DFT results

revPBE+SOC run on strontium magnesium tungstate [I4/m], -2% equibiaxial strain in (001) (remark: doubtful) finished: average electron effective mass = 1.39 mₑ
HSE06@PBE run on SnGeO4 [P2_1/c] finished: calculated band gap = 2.44 eV